{"formula": "rhombohedral Cs6 Sb2 Te1 Zn1", "sg": "R-3m", "xc": "r2SCAN+rVV10", "net magnetization [μ_B/atom]": 0.00}